First-principles data

* diamond cubic silicon, complex of Au at a substitutional site and an interstitial Cr atom, charge-state-specific ground-state geometry: HSE06 Fermi level above EV at which the stable charge state changes between 0 and -1, for a hydrostatic volume change of -1.5% 1.030 eV, Fermi level above EV at which the stable charge state changes between 0 and -1, for a hydrostatic volume change of +1.5% 1.022 eV, Ev-referenced 0/-1 charge-state transition energy at -2% biaxial strain in the (001) plane, most favourable orientation 0.877 eV, Ev-referenced 0/-1 charge-state transition energy at +2% biaxial strain in the (001) plane, most favourable orientation 0.760 eV, (0/-1) charge transition level above the VBM at -1% strain under uniaxial stress along [110], most favorable defect orientation 0.935 eV, (0/-1) charge transition level above the VBM at +1% strain under uniaxial stress along [110], most favorable defect orientation 0.996 eV
* InGaZnO4 in P2/m, N on O's site next to a vacancy of Zn, with its cations ordered, on the O site with 2 Ga + 2 Zn neighbours at a mean 1.99 Å, net spin 1 μB at charge +2 and 2 μB at charge +1, in a metastable form at charge +2: HISS + one-dimensional multiphonon theory with HSE06 coupling (remark: the same atoms are lower as another defect; from an extrapolated curve; other routes probably dominate; such values missed their lab check badly, and real capture can be far faster) electron-capture cross section of the +2 charge state at room temperature, direct multiphonon process 8e-16 cm²
* ZnO(10-10) (wurtzite), fluorinated, 11.9 F per square nanometre, surface Zn atom (bonded to 3 F and O, and to O of the adsorbate; 1.3 Å below the adsorbate-free surface's top heavy atom) beside reacted hexafluoroacetylacetone (enol) (split into C5HF6O2 (on Zn) and H (on O)), coverage = 0.75/nm2: r2SCAN+rVV10 (remark: the surface is metastable, as it has a lower form; other products may be lower) length of the shortest zinc–fluorine bond 1.94 Å, longest Zn–F bond length 2.19 Å, Zn–O bond length 2.04 Å, Zn–O(ads) bond length 2.10 Å
* diffusion of the pair of substitutional B and a vacancy on Si sites along the (110) twin boundary in MnP-type NiSi: RPBE (remark: not checked against measurements) energy change on moving the defect from bulk NiSi to the boundary (negative if energetically favourable) -0.87 eV
* initially bare Al(111), then modified (added Cl: 7.3 per nm²), recoil ejection of Cl from the surface, kick along the outward normal to the Cl atom, which has 1 Cl-Al bond to the surface and is outermost, 0.83 nm² cell at 0 K, one trajectory after a recoil of 6.661 eV: r2SCAN molecular dynamics perpendicular kinetic energy E⊥ of Cl at 9.02 fs 5.54 eV, perpendicular kinetic energy E⊥ of Cl at 19.54 fs 3.98 eV, perpendicular kinetic energy E⊥ of Cl at 32.09 fs 2.72 eV, perpendicular kinetic energy E⊥ of Cl at 44.57 fs 1.99 eV, perpendicular kinetic energy E⊥ of Cl at 62.09 fs 1.48 eV, perpendicular kinetic energy E⊥ of Cl at 78.56 fs 1.23 eV
* Al2O3/4H-SiC(0001), O atom (bonded to 1 Si at 1.67 Å and 1 Al at 1.77 Å with an angle of 127°; 2.3 Å from the defect's centre; 0.9 Å into the amorphous Al2O3 from the interface at the Si face (0001) of 4H-SiC) at an O vacancy (charge +2; 2.9 Å into the amorphous Al2O3 from the interface at the Si face (0001) of 4H-SiC) in a stack: r2SCAN ΔSCF on HSE06 geometries (remark: atoms' shifts narrowly missed their lab check; one small model of the interface; includes a wider rearrangement of the stack; atoms move off their sites) O 1s binding energy shift relative to the average inside the defect-free amorphous Al2O3 -0.51 eV
* the reaction SiH2I2* → SiH2I* + I* on Ru/Si-terminated CsCl-type RuSi(110) precovered with 7.2 Cl per nm², 0.97 nm² cell: rev-vdW-DF2 (remark: this method missed its lab check on clean surfaces' barriers; the surface itself rearranges; any barrier to entering the layer is left out; only an estimate, as no saddle converged) TS energy vs. gas-phase reactant -0.45 eV
* the aqueous oxidation of the Si-P bond of SiH2(OH)-PH2 (a cluster model of phosphorus-doped silicon) by H2O2 with F⁻, 3 further explicit waters, etchant at 1 mol/L, its parts already together, multistep oxidation: LC-ωPBE-D3(BJ)/SMD//B3LYP-D4 (remark: this method missed its lab check; the change with temperature is unreliable) log₁₀(k_TST/s⁻¹) per bond (80 °C, [preassociated etchant] = 1 M) -3.3